Calculated properties

uncovered TiN(100) compared with amorphous SiO$_{2}$ having an OH density of 4.1 nm⁻², initial uptake of dicarbonyl(methylcyclopentadienyl)(nitrosyl)molybdenum with no inhibitor, P$_{prec}$ = 10 Pa
functional: transition-state theory on optB88-vdW//r2SCAN+rVV10 (no better than guessing on published processes)
remark: r2SCAN+rVV10 missed its lab check on sticking probabilities; first steps on ideal surfaces, not a film's selectivity; one patch of a glass that a learned potential made; the slab has a lower form; this approach missed its lab check on selectivity; uptake on TiN(100) may be too high
log10 of the uptake rate on TiN(100) over that on SiO$_{2}$ at 250 °C: 9.9
log10 of the uptake rate on TiN(100) over that on SiO$_{2}$ at 350 °C: 9.1